Formula, Symmetry, System, Functional, Volume per atom [A^3/atom]
La4IrZn3, P4/mmm, -, r²SCAN+SOC, 25
GaAlSb2, Pmm2, -, PET-MAD-S 1.6 (machine-learned potential), 29
Ga2Al2BN5, Imm2, -, DFT-PBEsol, 10
ditungsten nitride, P6_3/mmc, +0.8% (0001) biaxial strain, DFT-r2SCAN, 12